Computed values

Hf2Zr2TiC3N2 in C2/m
functional: r2SCAN
resistivity times mean free path: 13.3 10⁻¹⁶ Ω m²
resistivity times mean free path, along the best axis: 11.3 10⁻¹⁶ Ω m²
resistivity times mean free path, along the worst axis: 15.1 10⁻¹⁶ Ω m²
spin polarisation of the current, negative for the minority spin: 0.00 %